| Formula | Space group | Theory | Minimum direct gap minus fundamental gap from HSE06 with spin-orbit coupling [eV] | SOC-induced band gap narrowing (HSE06) [eV] |
|---|---|---|---|---|
| B2 Bi1 F3 O3 | P1, #1 | HSE06 with spin-orbit coupling | 0.11 | 1.45 |
| Ac1 La3 N2 Te3 | Cm, #8 | HSE06 with spin-orbit coupling | 0.41 | 0.17 |
| Cs3Au3Sb2 (cesium gold antimonide) | R-3m, #166 | HSE06 with spin-orbit coupling | 0.09 | 0.08 |
| PbAl2Te4 (lead aluminum telluride) | Cccm, #66 | HSE06 with spin-orbit coupling | 0.09 | 0.62 |
| PbCdS2 (lead cadmium sulfide) | R-3m, #166 | HSE06 with spin-orbit coupling | 0.13 | 0.15 |
| aleksite (PbBi2Te2S2) | - | HSE06 with spin-orbit coupling | 0.00 | 0.56 |
| Bi1 Br1 Te1 | P3m1, #156 | HSE06 with spin-orbit coupling | 0.03 | 1.09 |
| SrCd2P2 (strontium cadmium phosphide) | P-3m1, #164 | HSE06 with spin-orbit coupling | 0.00 | 0.02 |
| Mg2 P4 Si1 Sn1 | I-4, #82 | HSE06 with spin-orbit coupling | 0.00 | 0.01 |
| TlBiS2 (thallium bismuth sulfide) | R-3m, #166 | HSE06 with spin-orbit coupling | 0.00 | 0.58 |
| Cu2 Hg1 S4 Si1 | I-42m, #121 | HSE06 with spin-orbit coupling | 0.00 | 0.03 |
| Li2InGaTe4 (lithium indium gallium telluride) | I-4, #82 | HSE06 with spin-orbit coupling | 0.00 | 0.30 |